DFT results

We ran HSE06-D3(BJ)//r²SCAN+rVV10 on the reaction Ga(SCH3)2* + F* + CH3SH(g) → Ga(SCH3)3* + HF(g) at a top Ga atom (originally bonded to 3 F and 2 O) on fluorinated β-Ga2O3(010), with 11.6 F per nm² (1.37 nm² cell) (remark: not checked against measurements; a state may be metastable; the surface is metastable, as it has a lower form) and found that its reaction energy ΔE for taking up the ligand is -0.12 eV.

When the reaction SiMe2(NMe2)2 → SiMe2(NMe2)* + NMe2* (SiMe2(NMe2)2 = bis(dimethylamino)dimethylsilane) on amorphous WO3 with 4.1 × 10¹⁴ OH/cm² (model of W native oxide) (1.46 nm² periodic slab model) is calculated with HSE06-D3(BJ)//r²SCAN+rVV10 (remark: not checked against measurements; one patch of a glass that a learned potential made), the reaction energy before product desorption, relative to the separated reactants is -1.28 eV.

We ran HSE on interstitial Ag (Ag(i)) diffusion in cubic diamond (C) (path: the lowest for long-range travel, charge 0) (remark: a change of spin could lower the barrier; a rival form or path lies close; the same calculation in r2SCAN missed its lab check) and found that its activation volume for migration (positive when the barrier increases with pressure) is 0.4 Å³, its rate of change of the diffusion barrier with equibiaxial tensile strain in the (001) plane, lowest value over orientations is -109 meV/%, its dE_m/dε for in-plane biaxial strain, (001) plane (ε > 0 in tension, max. over orientations) is 160 meV/%, its lower limit over orientations of the slope of hopping barrier versus tensile strain, uniaxial loading along [110] is -133 meV/% and its (∂E_m/∂ε)_max over orientations, uniaxial stress along [110], tension positive is 291 meV/%.

When solid Hf(C5H4Me)2Cl2 (molecular solid, orthorhombic Pnma, 4 formula units per unit cell) is calculated with r²SCAN+rVV10//rev-vdW-DF2 (remark: the same calculation in rev-vdW-DF2 missed its lab check on differences between like compounds; melting and decomposition are ignored), the common logarithm of the equilibrium vapor pressure in Pa at 25 °C is -4.9, the common logarithm of the equilibrium vapor pressure in Pa at 100 °C is -0.6, the common logarithm of the equilibrium vapor pressure in Pa at 150 °C is 1.4, the common logarithm of the equilibrium vapor pressure in Pa at 200 °C is 2.9 and the temperature at which the vapour pressure of the solid reaches 1 Torr is 446 K.

When ZnO (space group P6_3mc) doped with 8.8×10²⁰ cm⁻³ of In replacing 2.08% of the Zn atoms (periodically doped with neutral impurities, r2SCAN cell parameters from before doping, excluding SOC) is calculated with TASK on r²SCAN geometries (remark: not checked against measurements), the ε_F − ε_c is 0.952 eV.

We ran HSE06 on r²SCAN geometries on an In atom (bonded to 6 O; 2.94 Å from the defect) at interstitial H (charge +1; as a hydroxyl; nearest metals Zn at 2.3 Å, Zn at 2.5 Å, In at 2.6 Å, Zn at 2.9 Å and In at 2.9 Å) in amorphous In-Zn mixed oxide with a molar In-to-Zn ratio of 1:1 (remark: such values missed their lab check, which had only other elements; a learned potential made the glass) and found that its ¹¹⁵In C_Q is 273 MHz.

When the band of the bend of OH bonded to Si (the 2nd highest in wavenumber of 3 such; one mode per cell) at the reacting site after the step O-H* + SiMe2(NMe2)2 → O-SiMe(NMe2)2* + CH4 on hydroxylated α-cristobalite SiO2(101) (single silanols, 4.9 OH/nm²) (slab model with a cell area of 1.6 nm²) is calculated with r²SCAN+rVV10 (remark: not checked against measurements; the product may have lower forms), the out-of-plane IR intensity per cell is 24 km/mol.

When P on As's site at the antiphase boundary on (110) in InAs in F-43m (after sliding sideways from the ideal structure, charge 0) is calculated with HSE06 on r²SCAN geometries (remark: not checked against measurements), the segregation energy at the site closest to the fault plane (negative = bound) is 0.013 eV and the minimum segregation energy among sites near the fault, negative if attractive is -0.017 eV.

We ran rev-vdW-DF2 on a parallel bilayer of InSe in AbbA AbbA stacking (ε_biaxial = -4%, registry given bottom first, anions in caps) (remark: not checked against measurements; sensitive to the choice of valence shells) and found that its relative stacking energy (AbbA BccB set to zero) is 73.19 meV per unit cell and its perpendicular distance between facing atomic planes of neighbouring layers is 3.742 angstrom.

When Zr(i) in Si (charge +1, spin 3/2, about Td symmetry, nucleus: Si with 4 Si at 2.32 to 2.35 Å, 4.84 Å from the atom with the most spin, mean of 4 alike) is calculated with DD-PBE0 on HSE06 geometries, the net unpaired spin inside the atomic Voronoi polyhedron is 0.018 electrons.

We ran GGA-PBEsol on S segregated at the Σ7 (321)[-111] symmetric tilt grain boundary in fcc Ir (Γ = 1/0.83 atoms/nm²) (remark: only its sign in r2SCAN was checked against measurements) and found that its Rice-Wang change in work of separation per solute atom, solute at its most stable site on either fracture surface (negative if embrittling) is -2.91 eV.

We ran ωB97M-V//ωB97X-D3(BJ) on gaseous MnO2 (name: manganese dioxide) and found that its anion energy change on optimisation from the neutral molecule's geometry is -0.26 eV.

We ran r²SCAN on r²SCAN+rVV10 geometries on the reaction Al-N + H2 → Al-H + H-N of one molecule with one Al-N bond in glassy AlN (bond with min. E_TS among those tested) (remark: barely checked against measurements; a learned potential made the glass; probably about 0.2 eV too low, to judge by coupled cluster on molecules; the search is unsure in glasses with a metal; the molecule may have easier ways to react) and found that its barrier height from the molecule's lowest-energy configuration adjacent to the bond is 0.31 eV.

When bis(cyclopentadienyl)ruthenium adsorbed on a full inhibitor layer of aniline (bound by aniline → C6H6N* + ½ H2; 5.4 per nm²), less one molecule per cell, on Cu(111) (clean surface) (1.48 nm² surface unit cell, gas-phase pressure of 10 Pa) is calculated with transition-state theory on rev-vdW-DF2//r²SCAN+rVV10 (remark: not checked against measurements; with estimated vibrations), the log10 of the equilibrium fractional coverage by the intact molecule at 250 °C, ignoring reactions is -8.0.

We ran r²SCAN-D4//ωB97X-D3(BJ) on the FeCl(CO)4 + Cl⁻ channel of DEA to gaseous FeCl2(CO)4 (remark: not checked against measurements) and found that its thermodynamic threshold energy at 0 K is -1.24 eV.

We ran r²SCAN on interstitial O in amorphous In-Ga-Zn oxide (In:Ga:Zn = 3:1:2) (at a site where it rests at charge 0 as a peroxide ion, with O bonded to Zn at 2.02 Å, and O bonded to Zn at 1.93 Å, Ga at 1.98 Å, In at 2.39 Å, Fermi level at the conduction band minimum, against ½O2) (remark: a learned potential made the glass; not checked against measurements, and a related check on crystals missed; a single hole may be bound too weakly; one site in one model) and found that its formation energy of the defect in the -1 charge state is 0.40 eV.

When a proton bound to O at the 180° domain wall on (010) in polar orthorhombic (Pca21) Hf0.5Zr0.5O2 (with the tetragonal pattern kept and the polar layers in register, cations ordered in planes that alternate along c, charge +1, defect at (0.25, 0.25, 0.25) of the non-polar parent's cell, 4-fold O site, one defect per 53 Å² of wall, wall moving with oxygen staying in its cation tetrahedron) is calculated with PBEsol on r²SCAN+rVV10 geometries (remark: not checked against measurements), the barrier to domain-wall motion in the defect-free reference, same wall area is 0.127 eV.

When H(O) in ferroelectric LiO3Ta in R3c, rhombohedral (at the chemical-potential limit giving the lowest formation energy, Δμ(H) = -0.71 eV, Δμ(O) = -4.41 eV (elemental references)) is calculated with r²SCAN with HSE06 band edges (remark: not checked against measurements), the formation energy E_f of the defect with charge +1 for a Fermi level at the top of the valence band is -2.91 eV and the defect formation enthalpy with the Fermi energy at midgap is -0.19 eV.

When the reaction [C5H14NSi]* + Ru(EtCp)2 → EtCp* + [C5H14NSi]Ru(EtCp)* (Ru(EtCp)2 = bis(ethylcyclopentadienyl)ruthenium) at a full inhibitor layer of (dimethylamino)trimethylsilane (bound by SiMe3(NMe2) → SiC5H14N* + ½ H2; 2.0 per nm²) on Mo(110) (clean surface) (1.54 nm² surface unit cell, gas-phase pressure of 10 Pa) is calculated with transition-state theory on r²SCAN+rVV10 (remark: not checked against measurements; from a constrained structure, not a true saddle; with estimated vibrations), the log10 of the pre-exponential factor for the reaction from the adsorbed state in s⁻¹ at 250 °C is 12.9 and the decadic logarithm of the rate coefficient in s⁻¹ for reaction out of the adsorbed state at 250 °C is -27.3.

We ran transition-state theory with Eckart tunneling on r²SCAN-D4//ωB97X-D3(BJ) on the gas-phase ligand exchange VOCl3 + Zn(C2H5)2 → VO(C2H5)Cl2 + Zn(C2H5)Cl (remark: not checked against measurements) and found that its log₁₀ of the second-order rate constant (cm³ molecule⁻¹ s⁻¹) in the infinite-pressure limit at 100 °C is -16.4, its log₁₀ of the second-order rate constant (cm³ molecule⁻¹ s⁻¹) in the infinite-pressure limit at 200 °C is -16.3, its log₁₀ of the second-order rate constant (cm³ molecule⁻¹ s⁻¹) in the infinite-pressure limit at 300 °C is -16.1 and its log₁₀ of the second-order rate constant (cm³ molecule⁻¹ s⁻¹) in the infinite-pressure limit at 400 °C is -16.0.

We ran scalar-relativistic r²SCAN on an isolated neutral Ar–K atom pair (lowest-energy electronic solution found, vs. two non-interacting atoms) (remark: not checked against measurements) and found that its pair potential V(r) at r = 0.45 Å is 1071.3 eV, its pair potential V(r) at r = 0.5 Å is 812.2 eV, its pair potential V(r) at r = 0.6 Å is 500.8 eV, its pair potential V(r) at r = 0.7 Å is 330.7 eV, its pair potential V(r) at r = 0.8 Å is 218.2 eV and its pair potential V(r) at r = 0.9 Å is 142.4 eV.

We ran RPBE//rev-vdW-DF2 on the reaction Cu(hfac)2(g) + 2 Al(CH3CH(CH2)CH3)3(g) → CuAl2(s) + 3/2 CF3CHCHC(CF3)O(g) + 6 CH3C(CH2)CH3(g) + HCHO(g) + 3/2 CO(g) + 3 HF(g) (hfac: hexafluoroacetylacetonate) (remark: this method missed its lab check, putting depositions too far uphill) and found that its E_elec(products) − E_elec(reactants) is 1.48 eV, its ΔG at 200 °C with each gas at 1 bar is -7.03 eV, its ΔG at 300 °C with each gas at 1 bar is -8.65 eV and its ΔG at 400 °C with each gas at 1 bar is -10.27 eV.

When 75 cat.% Zr-doped tetragonal HfO2 (P42/nmc), dopants filling adjacent cation planes in turn normal to the polar-phase b axis (fully relaxed Zr24Hf8O64 supercell) is calculated with GGA-PBEsol (remark: the same calculation in r2SCAN+rVV10 missed its lab check), the mean strain-clamped static permittivity, electronic plus ionic is 57.0, the lowest principal static dielectric constant at constant strain is 19.2, the middle eigenvalue of the static dielectric tensor at fixed strain is 74.4 and the maximum principal value of the clamped static dielectric tensor (constant strain) is 77.4.

We ran HSE06-D3(BJ)//r²SCAN+rVV10 on the reaction Si-H* + TiCl4 → Si-TiCl3* + HCl (ligand exchange on a hydrogen-ended surface) on Si0.5Ge0.5 (100) (2x1, H termination, 1 H/dimer atom) (1.22 nm² simulation cell) (remark: not checked against measurements; one random arrangement of the alloy) and found that its E_ads before reaction (negative = bound) is -0.61 eV, its ΔE_rxn from the separated reactants to the separated products is 0.72 eV, its ΔE_rxn from the separated reactants to the adsorbed products, prior to desorption is 0.52 eV and its desorption energy E_des (gaseous product) is 0.19 eV.

We ran r²SCAN + transition-state theory with r²SCAN vibrations on Ni2Al3 in P-3m1 (stoichiometric crystal) (remark: this method missed its lab check on diffusion in compounds; leaves out a mechanism that could be faster; a lower path may exist) and found that its activation energy for net-transport (non-tracer) diffusion of Al in the basal plane at 300 °C is 3.63 eV, its log10 of the mass-transport (not tracer) diffusion coefficient of Al in cm²/s at 100 °C in the basal plane is -50.1, its log10 of the mass-transport (not tracer) diffusion coefficient of Al in cm²/s at 300 °C in the basal plane is -33.1, its log10 of the mass-transport (not tracer) diffusion coefficient of Al in cm²/s at 400 °C in the basal plane is -28.3, its pre-exponential factor of the net-transport (non-tracer) diffusion coefficient of Al in the basal plane is 0.07 cm²/s and its V_a of basal-plane D_Al (net-transport diffusivity, not tracer) is 0.52 atomic volumes.

We ran rev-vdW-DF2//r²SCAN+rVV10 on the reaction O-H* + O-MoO2Cl* → (O)2MoO2* + HCl (later ligand exchange; following O-H* + MoO2Cl2 → O-MoO2Cl* + HCl; the grafted Mo is bonded to two O and one OH of the surface) on hydroxylated monoclinic HfO2(001), with 7.6 bridging OH per nm² (1.06 nm² cell) (remark: not checked against measurements) and found that its reaction energy with products at infinite separation is 1.57 eV and its ΔE_rxn (separated products, best site found) is 1.19 eV.

When the reaction O-H* + GaMe3 → O-GaMe2* + CH4 (first ligand exchange) on hydroxylated rutile-SnO2(110) carrying 4.7 terminal OH nm⁻² and 4.7 bridging OH nm⁻² (1.29 nm² simulation cell) is calculated with r²SCAN+rVV10 (remark: not checked against measurements; sensitive to the slab's thickness), the E_ads before reaction (negative = bound) is -0.87 eV, the ΔE_rxn from the separated reactants to the separated products is -2.10 eV, the ΔE_rxn from the separated reactants to the adsorbed products, prior to desorption is -2.29 eV and the desorption energy E_des (gaseous product) is 0.20 eV.

We ran HSE06 on r²SCAN geometries on an O atom (bonded to 2 In and 2 Ga; to 2 In and 1 Ga without the defect; 3.50 Å from the defect) at an O vacancy holding one H (charge -1; as H on metal; the missing O was bonded to 1 In, 1 Ga and 1 Zn; nearest metals Ga at 1.4 Å, In at 1.8 Å, Zn at 2.2 Å, In at 3.2 Å and Zn at 3.3 Å) in amorphous In-Ga-Zn-O (In:Ga:Zn = 4:2:3) (remark: such values missed their lab check; a learned potential made the glass; it may ionize in a larger cell; metals trap two of the electrons, and in HSE06 such forms are almost never as stable as charge +1) and found that its NQCC C_Q for ¹⁷O is 2.84 MHz.

When Ru dissolved in tetragonal Ta in P42/mnm, tetragonal is calculated with r²SCAN (remark: this method missed its lab check), the activation energy for interstitial diffusion at equilibrium, referenced to the most stable site is 4.44 eV.

When TaNiB in Cmcm (r2SCAN structure, axes c < a < b) is calculated with PBEsol + Boltzmann transport with a constant mean free path (remark: the same calculation in r2SCAN missed its lab check; a component's sign depends on the scattering that is assumed; so anisotropic that a polycrystal's value can lie far from the mean), the ordinary low-field Hall coefficient R_H for B ∥ a at 295 K (negative for electrons) is 1.46 ×10⁻¹⁰ m³/C, the low-field ordinary Hall constant at 295 K for a field applied along the b direction (positive if hole-like) is 3.58 ×10⁻¹⁰ m³/C, the normal Hall coefficient at 295 K in a weak magnetic field parallel to c (negative for n-type conduction) is -2.20 ×10⁻¹⁰ m³/C and the directionally averaged low-field Hall coefficient R_0 at T = 295 K is 0.947 ×10⁻¹⁰ m³/C.

We ran r²SCAN+rVV10 on the tetragonal P42/nmc phase of ZrO2 with Y (6.25% of cation sites) and Si (3.12% of cation sites), charge-balanced by vacancies on 1.56% of the O sublattice (cell and ions relaxed to zero stress, single Zr29Y2SiO63 SQS cell) (remark: not checked against measurements) and found that its smallest pseudocubic lattice constant is 5.094 angstrom, its pseudocubic lattice parameter b_pc, with a_pc ≤ b_pc ≤ c_pc is 5.115 angstrom and its longest pseudocubic axis is 5.192 angstrom.

We ran r²SCAN on silicon at the coincidence-lattice interface of rhodium (111) with the nitrogen-terminated (111) face of TiN (area per solute 1.00 nm², supercell with 16:13 surface cells, rotation angle 13.9°, in-plane strains in TiN of -0.4% and -0.4%) (remark: not checked against measurements; an idealized interface, with no sites tried inside the TiN; the host has moments that may be an artifact) and found that its surface segregation energy E_seg^surf relative to substitution in bulk Rh, solute on the TiN fracture surface (negative if bound) is -0.24 eV.